monoclinic zirconium dioxide, gold replacing zirconium (Au_Zr), best-case growth conditions for incorporation, μ_Au = 0 eV and μ_Zr = -9.04 eV with the elemental standard states as zero by r2SCAN with HSE06 band edges (remark: not checked against measurements) => formation energy with Fermi level at valence band top (charge +1) 2.13 eV, formation energy with Fermi level at valence band top (charge 0) 3.92 eV, formation energy with Fermi level at valence band top (charge -1) 5.13 eV, formation energy with Fermi level at valence band top (charge -2) 8.44 eV, formation energy with Fermi level at valence band top (charge -3) 11.81 eV, formation energy with Fermi level in mid gap 2.53 eV
2H-tungsten disulphide, fluorine replacing sulfur (F_S), best-case growth conditions for incorporation, μ_F = -3.4 eV and μ_S = -1.37 eV with the elemental standard states as zero by r2SCAN+rVV10 with HSE06 band edges (remark: not checked against measurements) => formation energy with Fermi level at valence band top (charge +1) 1.08 eV, formation energy with Fermi level at valence band top (charge 0) 1.86 eV, formation energy with Fermi level at valence band top (charge -1) 3.21 eV, formation energy with Fermi level in mid gap 1.86 eV